DFT results

| formula | symmetry | case | method | remark | vacancy-induced change in total magnetic moment [μB] |
|---|---|---|---|---|---|
| TbMn2Ge2 | I4/mmm | neutral Mn monovacancy | r²SCAN | 4f moments left out | 3.8 |
| Li2ThN2 | P-3m1 | neutral N vacancy | r²SCAN | - | 1 |
| YRhO3 | Pnma | neutral O monovacancy | HSE | - | 0.00 |
| Sc4HfN5 | I4/mmm | neutral N monovacancy | r²SCAN | - | 0.00 |
| delafossite LuAgO2 | - | neutral O monovacancy | HSE | - | 0.00 |
| Au2Al2Sn | P63/mmc | neutral Al monovacancy | r²SCAN | - | 0.00 |
| SrAu2Ge2 | I4/mmm | neutral Sr monovacancy | DFT-LDA | - | 0.00 |
| BaCu2SnS4 | P3121 | neutral Cu monovacancy | r²SCAN | - | 0.00 |
| cubic Laves phase SrPd2 | - | neutral Pd monovacancy | r²SCAN | - | 0.00 |
| Na2Ti3O7 | P21/m | neutral O vacancy | r²SCAN | - | 2 |
| Ca2SnS4 | Cmmm | neutral S monovacancy | r²SCAN | - | 0.00 |
| NaInSn2 | P212121 | neutral In vacancy | r²SCAN | - | 0.31 |
| LiV2N3 | Cmcm | neutral N monovacancy | r²SCAN | - | 0.43 |
| ScWN3 | R3c | neutral N monovacancy | r²SCAN | - | 0.00 |
| ScTaO4 | C2/m | neutral Ta monovacancy | r²SCAN | - | 1 |
| Tb2PbTe | I41/amd | neutral Te monovacancy | r²SCAN+rVV10 | 4f moments left out | 0.00 |
| K6MnTe4 | P63mc | neutral Te monovacancy | r²SCAN+rVV10 | - | 0.00 |
| Sr3OTe2 | C2/c | neutral Sr monovacancy | r²SCAN | - | 2 |
| MgVSi2O6 | C2/c | neutral Si monovacancy | r²SCAN+U | - | 2 |
| Mn2TiO4 | P4322 | neutral O monovacancy | r²SCAN+U | - | 0.00 |
| CuHg2InS4 | I-4 | neutral Cu monovacancy | r²SCAN | - | 0.00 |
| Ta2VO6 | P42/mnm | neutral O monovacancy | r²SCAN | - | 0.00 |
| TiNbSbO6 | P-1 | neutral O vacancy | r²SCAN | - | 0.00 |
| ThFeAsN | P4/nmm | neutral N monovacancy | r²SCAN | - | 0.63 |